DFT results

Rb4HCl3 (P4/mmm, tetragonal)
functional: DFT-PBEsol
unit-cell parameter a: 4.564 Å
length of lattice vector c: 12.81 Å
ρ: 2.795 g/cm³
avg. NN distance rNN: 3.150 Å
shortest nearest-neighbor distance: 3.079 Å